First-principles data

[LDA] rhombohedral TiTaC2 (titanium tantalum carbide) (R3m): volume = 10.5 Å3/atom